[HSE] In2Te5 (C2/m), (10-1) surface, ending in half a plane of Te over Te and Te, from the bulk band edges: electron affinity = 4.08 eV
[HSE] triclinic ordered In0.25Ga1.75O3(100) slab (P-1), O-terminated, with Ga, O and Ga beneath, from the bulk band edges: electron affinity = 5.25 eV